Computed values

crystal & system & method & remark & result \\
\hline
amorphous In-Zn oxide (In:Zn = 2:1) & O atom (neighbours In at 2.09 Å (which has 5 O), In at 2.10 Å (5 O), Zn at 2.11 Å (5 O), In at 2.20 Å (5 O)), defect-free, quenched sample 3, 1 eV broadening, energy scale calibrated to ZnO's measured peak & r²SCAN with half a core hole & such values missed their lab check; a learned potential made the glass & onset energy of the oxygen K-edge NEXAFS spectrum at the 0.25 Mb level 531.46 eV; center of mass of the O K-edge XAS spectrum between 528 and 548 eV 538.34 eV; X-ray absorption peak energy E$_p$ (O K edge, 1st of 2 peaks) 533.7 eV; position of the 2nd of 2 oxygen K-edge absorption peaks 536.5 eV \\
amorphous In-Zn oxide (In:Zn = 5:1) & O atom (neighbours In at 2.10 Å (which has 5 O), In at 2.14 Å (5 O), In at 2.19 Å (5 O); 3.18 Å from the defect) at an O vacancy (charge +2; the missing O was bonded to 3 In; nearest metals In at 2.3 Å, In at 2.5 Å, In at 3.2 Å, In at 3.6 Å and In at 3.7 Å), 1 eV broadening, energy scale calibrated to ZnO's measured peak & r²SCAN with half a core hole & such values missed their lab check; a learned potential made the glass; includes a lasting rearrangement of the glass & onset energy of the oxygen K-edge NEXAFS spectrum at the 0.25 Mb level 530.69 eV; center of mass of the O K-edge XAS spectrum between 528 and 548 eV 538.12 eV; X-ray absorption peak energy E$_p$ (O K edge, 1st of 5 peaks) 531.8 eV; position of the 2nd of 5 oxygen K-edge absorption peaks 534.6 eV; O K-edge XAS peak energy E$_{peak}$ (3rd of 5) 536.7 eV; photon energy of the 4th of 5 absorption maxima at the oxygen K edge 538.6 eV \\
a-InGaZnO$_4$ (low density, 5.53 g/cc) & O atom (neighbours Ga at 1.86 Å (which has 4 O), Zn at 1.88 Å (4 O), Zn at 1.98 Å (4 O)), defect-free, melt-quenched sample 5, broadened by 1 eV, energy scale aligned to the experimental peak of ZnO & r²SCAN with half a core hole & such values missed their lab check; a learned potential made the glass & onset energy of the oxygen K-edge NEXAFS spectrum at the 0.25 Mb level 532.19 eV; center of mass of the O K-edge XAS spectrum between 528 and 548 eV 539.06 eV; X-ray absorption peak energy E$_p$ (O K edge, 1st of 3 peaks) 536.4 eV; position of the 2nd of 3 oxygen K-edge absorption peaks 539.3 eV; O K-edge XAS peak energy E$_{peak}$ (3rd of 3) 544.2 eV \\
amorphous InGaZnO_x (In/Ga/Zn molar ratio 5/1/3) & mean spectrum of 8 random O atoms, defect-free, melt-quenched sample 6, broadened by 1 eV, energy scale aligned to the experimental peak of ZnO & r²SCAN with a full core hole & such values missed their lab check; a learned potential made the glass & onset energy of the oxygen K-edge NEXAFS spectrum at the 0.25 Mb level 531.69 eV; center of mass of the O K-edge XAS spectrum between 528 and 548 eV 538.51 eV; X-ray absorption peak energy E$_p$ (O K edge, 1st of 2 peaks) 534.1 eV; position of the 2nd of 2 oxygen K-edge absorption peaks 537.6 eV \\
amorphous indium-zinc oxide (1:2 In:Zn) & O atom (neighbours Zn at 1.92 Å (which has 4 O), Zn at 1.95 Å (4 O), Zn at 1.96 Å (4 O), Zn at 2.01 Å (4 O)), defect-free, melt-quenched sample 2, broadened by 1 eV, energy scale aligned to the experimental peak of ZnO & LAK with a full core hole on r²SCAN geometries & such values missed their lab check; a learned potential made the glass & onset energy of the oxygen K-edge NEXAFS spectrum at the 0.25 Mb level 532.12 eV; center of mass of the O K-edge XAS spectrum between 528 and 548 eV 538.68 eV; X-ray absorption peak energy E$_p$ (O K edge, 1st of 4 peaks) 534.4 eV; position of the 2nd of 4 oxygen K-edge absorption peaks 537.4 eV; O K-edge XAS peak energy E$_{peak}$ (3rd of 4) 542.3 eV; photon energy of the 4th of 4 absorption maxima at the oxygen K edge 546.5 eV \\
amorphous gallium-zinc oxide (5:1 Ga:Zn) & O atom (of a hydroxyl; neighbours Zn at 1.98 Å (which has 5 O), Ga at 2.11 Å (5 O), Ga at 2.18 Å (5 O); H at 0.969 Å; 0.97 Å from the defect) at interstitial H (charge +1; as a hydroxyl; nearest metals Ga at 2.4 Å, Zn at 2.4 Å, Ga at 2.6 Å, Ga at 3.1 Å and Ga at 3.2 Å), broadened by 1 eV, energy scale aligned to the experimental peak of ZnO & r²SCAN with a full core hole & such values missed their lab check; a learned potential made the glass & onset energy of the oxygen K-edge NEXAFS spectrum at the 0.25 Mb level 533.83 eV; center of mass of the O K-edge XAS spectrum between 528 and 548 eV 539.59 eV; X-ray absorption peak energy E$_p$ (O K edge, 1st of 2 peaks) 535.6 eV; position of the 2nd of 2 oxygen K-edge absorption peaks 542.5 eV \\
amorphous indium-gallium oxide (1:2 In:Ga) & O atom (neighbours Ga at 1.80 Å (which has 4 O), Ga at 1.86 Å (4 O), In at 2.22 Å (5 O)), defect-free, melt-quenched sample 8, broadened by 1 eV, energy scale aligned to the experimental peak of ZnO & LAK with a full core hole on r²SCAN geometries & such values missed their lab check; a learned potential made the glass & onset energy of the oxygen K-edge NEXAFS spectrum at the 0.25 Mb level 532.30 eV; center of mass of the O K-edge XAS spectrum between 528 and 548 eV 538.78 eV; X-ray absorption peak energy E$_p$ (O K edge, 1st of 2 peaks) 533.7 eV; position of the 2nd of 2 oxygen K-edge absorption peaks 537.6 eV \\
amorphous InGaZnO_x (In/Ga/Zn molar ratio 2/3/1) & O atom (of a hydroxyl; neighbours Ga at 1.97 Å (which has 5 O), Ga at 1.97 Å (5 O); H at 0.974 Å; 0.97 Å from the defect) at interstitial H (charge +1; as a hydroxyl; nearest metals Ga at 2.4 Å, Ga at 2.5 Å, Ga at 2.9 Å, Ga at 2.9 Å and In at 3.4 Å), broadened by 1 eV, energy scale aligned to the experimental peak of ZnO & LAK with a full core hole on r²SCAN geometries & such values missed their lab check; a learned potential made the glass & onset energy of the oxygen K-edge NEXAFS spectrum at the 0.25 Mb level 533.91 eV; center of mass of the O K-edge XAS spectrum between 528 and 548 eV 539.64 eV; X-ray absorption peak energy E$_p$ (O K edge, 1st of 2 peaks) 535.7 eV; position of the 2nd of 2 oxygen K-edge absorption peaks 541.6 eV \\
amorphous InGaZnO_x (In/Ga/Zn molar ratio 3/2/1) & O atom (neighbours Zn at 2.01 Å (which has 5 O), In at 2.11 Å (5 O), In at 2.17 Å (6 O), In at 2.26 Å (6 O)), defect-free, melt-quenched sample 6, broadened by 1 eV, energy scale aligned to the experimental peak of ZnO & r²SCAN with half a core hole & such values missed their lab check; a learned potential made the glass & onset energy of the oxygen K-edge NEXAFS spectrum at the 0.25 Mb level 531.36 eV; center of mass of the O K-edge XAS spectrum between 528 and 548 eV 538.84 eV; X-ray absorption peak energy E$_p$ (O K edge, 1st of 3 peaks) 533.0 eV; position of the 2nd of 3 oxygen K-edge absorption peaks 538.8 eV; O K-edge XAS peak energy E$_{peak}$ (3rd of 3) 544.2 eV \\
amorphous indium-gallium oxide (2:1 In:Ga) & O atom (neighbours Ga at 1.84 Å (which has 4 O), In at 2.14 Å (5 O), In at 2.15 Å (6 O)), defect-free, melt-quenched sample 6, broadened by 1 eV, energy scale aligned to the experimental peak of ZnO & r²SCAN with half a core hole & such values missed their lab check; a learned potential made the glass & onset energy of the oxygen K-edge NEXAFS spectrum at the 0.25 Mb level 531.70 eV; center of mass of the O K-edge XAS spectrum between 528 and 548 eV 538.76 eV; X-ray absorption peak energy E$_p$ (O K edge, 1st of 4 peaks) 533.2 eV; position of the 2nd of 4 oxygen K-edge absorption peaks 534.8 eV; O K-edge XAS peak energy E$_{peak}$ (3rd of 4) 541.0 eV; photon energy of the 4th of 4 absorption maxima at the oxygen K edge 543.9 eV \\